Compound & Case & Theory & Remark & Result \\
\hline
Q³ α-cristobalite SiO$_2$(101) surface (4.9 SiOH nm⁻²) & band of the bend of CH bonded to two C and Ru (mixed with the Si-O stretch of OH bonded to Ru and Si; the 5th highest in wavenumber of 5 such; 7 modes per cell) at the reacting site before the step O-Ru(C5H5)* + H2O → O-Ru(OH)* + CpH (earlier: RuCp2 binds at O-H and loses Cp as CpH), supercell cross-section 1.6 nm² & DFT-PBEsol & such values missed their lab check in r2SCAN+rVV10 & harmonic band position averaged over modes with intensities as weights 827 cm-1 \\
hydroxylated ($\bar{1}$11) face of monoclinic-phase HfO$_2$ with singly coordinated OH at 2.3 nm⁻² and bridging OH at 2.3 nm⁻² & band of the antisymmetric Mo-F stretch of F bonded to Mo (mixed with the Mo-O stretch of OH bonded to Hf and Mo; one mode per cell) at the reacting site after the step O-MoF5* + H2O → O-MoF4(OH)* + HF (earlier: MoF6 binds at O-H and loses F as HF), supercell cross-section 1.3 nm² & rev-vdW-DF2 & such values missed their lab check in r2SCAN+rVV10; other bonds also changed, which the equation doesn't show; the product may have lower forms & ω$_{harm}$ 606 cm-1 \\
Ru(0001), with a quarter layer of O in hcp hollows (2×2) & band of the antisymmetric C-H stretch of CH3 bonded to N (mixed with the C-H stretch of CH3 bonded to N; the 3rd highest in wavenumber of 3 such; 2 modes per cell) at the reacting site after the step Hf(NMe2)4 → Hf(NMe2)3* + NMe2*, 1.0 nm² cell & rev-vdW-DF2 & such values missed their lab check in r2SCAN+rVV10; the product may have lower forms & harmonic band position averaged over modes with intensities as weights 2867 cm-1 \\
β-Si3N4(0001) with 6.0 NH2 and 6.0 NH per nm² & band of the N-H stretch of hydrogen-bonded NH2 bonded to Si (the higher in wavenumber of 2 such; one mode per cell) at the reacting site before the step N-H* + N-Hf(NH2)3* → (N)2Hf(NH2)2* + NH3 (earlier: HfCl4 binds at N-H and loses Cl as HCl, then NH3 replaces the grafted group's Cl with NH2, releasing HCl (three times)), 1.5 nm² cell & DFT-PBEsol & such values missed their lab check in r2SCAN+rVV10 & ω$_{harm}$ 3151 cm-1 \\
hydroxylated α-Al$_2$O$_3$(0001) (15.3 bridging OH/nm²) & band of the bend of OH bonded to two Al (the higher in wavenumber of 2 such; one mode per cell) at the reacting site after the step O-H* + RuCp2 → O-Ru(C5H5)* + CpH, supercell cross-section 1.4 nm² & rev-vdW-DF2 & such values missed their lab check in r2SCAN+rVV10; the product may have lower forms; less sure, as it couples to atoms that were held & ω$_{harm}$ 783 cm-1 \\
hydrogen-terminated silicon (100)-(2×1) with one hydrogen atom at each end of every dimer & band of the Si-H stretch of SiH bonded to three Si (3 modes per cell) at the reacting site before the step Si-H* + Hf(NEt2)4 → Si-Hf(NEt2)3* + HNEt2, supercell cross-section 1.2 nm² & r2SCAN+rVV10 & - & harmonic band position averaged over modes with intensities as weights 2157 cm-1; Morse-estimated fundamental ν$_{01}$ 2076 cm-1; harmonic wavenumber ν̃ of the deuterated analogue (D instead of H) 1552 cm-1 \\
bare Mo(110) & band of the symmetric C-H stretch of CH3 bonded to C (2 modes per cell) at the reacting site after the step Ru(dmbd)(CO)3 → Ru(dmbd)(CO)2* + CO* (dmbd = 2,3-dimethylbutadiene), 1.1 nm² cell & r2SCAN+rVV10 & such values missed their lab check in r2SCAN+rVV10; the product may have lower forms & harmonic band position averaged over modes with intensities as weights 3012 cm-1; Morse-estimated fundamental ν$_{01}$ 2885 cm-1; harmonic wavenumber ν̃ of the deuterated analogue (D instead of H) 2167 cm-1 \\
amorphous InGaZnO4 with 6.9 OH per nm² & band of the bend of OH bonded to Al and In (the higher in wavenumber of 2 such; one mode per cell) at the reacting site before the step O-AlCl2* + H2O → O-AlCl(OH)* + HCl (earlier: AlCl3 monomer binds at O-H and loses Cl as HCl), 1.2 nm² cell & DFT-PBEsol & such values missed their lab check in r2SCAN+rVV10; one small patch, and a learned potential made the glass & ω$_{harm}$ 1222 cm-1 \\